Calculated properties

A 2D sheet of Pd2S3 (space group Pmmn) (2-layer stack) was studied in MS-B86bl, where its ionization potential equals 4.79 eV.
A neutral Sn vacancy in SrNiSnGe2 (space group I4mm) (25-atom cell, μi = μi(pure element)) was studied in r2SCAN, where its ΔEf equals 1.09 eV.